DFT results

At the RPBE on r2SCAN geometries level, Ta-site Se at the energy barrier top for 1/2[11̄1] shear on (110) in elemental tantalum (Im3̄m, #229) (remark: not checked against measurements) shows a segregation energy (on the site nearest the fault plane, negative if bound) of -0.543 eV.
According to DD-r2SCAN, the Te-Zn pair (Te_P–Zn_Ga) in 3C-gallium monophosphide (ground-state structure at each charge state q) (remark: not checked against measurements) has a relaxation volume (charge 0) of 14.1 Å³, a slope of the formation energy with tensile biaxial strain in the (001) plane (charge 0) of -92 meV/%, a slope of the formation energy with tensile strain under uniaxial stress along [110] (charge 0, minimum over orientations) of -48 meV/% and a slope of the formation energy with tensile strain under uniaxial stress along [110] (charge 0, maximum over orientations) of -42 meV/%.
According to LAK on r2SCAN geometries, an In atom (bonded to 6 O; 2.77 Å from the defect) at interstitial H (charge -1; as a hydroxyl; nearest metals In at 2.6 Å, Ga at 2.7 Å, In at 2.8 Å, Ga at 2.8 Å and In at 2.8 Å) in amorphous multicomponent oxide with In, Ga and Zn cations in a mole ratio of 2:2:1 (remark: such values missed their lab check, which had only other elements; a learned potential made the glass; metals trap two of the electrons, and in HSE06 such forms are almost never as stable as charge +1; includes a lasting rearrangement of the glass) has a quadrupole coupling C_Q of ¹¹⁵In of -113 MHz.
According to r2SCAN+rVV10//rev-vdW-DF2, the reaction Al(Me-amd)I* → Al(Me-amd)* + I* on Al-terminated NiAl(100) (Me-amd: N,N'-dimethylacetamidinate) (remark: this method puts whole depositions too far uphill) has a reaction energy (each species adsorbed separately) of -0.21 eV.
According to DD-PBE0 + transition-state theory with r2SCAN prefactors, interstitial H in amorphous In-Hf oxide (In:Hf = 5:1) (155-atom sample no. 3) (remark: a learned potential made the glass; the activation energy is too high, to judge by measurements on In-Ga-Zn oxides) has an activation energy of the defect's diffusivity (charge +1, 100 to 400 °C) of 1.15 eV and a log10 of the diffusivity's Arrhenius prefactor in cm²/s (charge +1, 100 to 400 °C) of -1.5.
According to rev-vdW-DF2//r2SCAN+rVV10, the reaction O-SiH(NMe2)2* + H2O → O-Si(NMe2)2(OH)* + H2 (co-reactant's ligand exchange; following O-H* + SiH(NMe2)3 → O-SiH(NMe2)2* + HNMe2; the grafted Si is bonded to one O of the surface) on α-cristobalite SiO₂(101) surface with 4.9 single silanol groups/nm² (periodic cell with a 1.63 nm² cross section) (remark: not checked against measurements; includes a rearrangement after desorption) has a desorption energy of the gaseous product of -0.47 eV.
At the rev-vdW-DF2//r2SCAN+rVV10 level, 4H-SiC(0001):H (1 ML H on the top Si layer) after substitution of 3.1 H nm⁻² by Br (lateral cell area of 0.98 nm²) (remark: on the hexagonally stacked one of this polytype's two terraces; r2SCAN+rVV10 missed its lab check on level shifts) shows a shift of the vacuum level from the unmodified surface (against the potential deep in the slab) of 0.31 eV.
At the PBEsol on r2SCAN geometries level, K diffusing by the vacancy mechanism in hafnium diboride (P6/mmm, #191) (substitutional on the Hf site, paired with a Hf vacancy, chemical potentials limited by the elemental phases or spontaneous vacancy formation, competing compounds neglected) (remark: the same calculation in r2SCAN missed its lab check; may not be converged with the cell's size; diffusion in real samples may be far faster) shows an activation energy of diffusion with equilibrium vacancies (Hf-rich) of 11.10 eV and an activation energy of diffusion with equilibrium vacancies (B-rich) of 7.87 eV.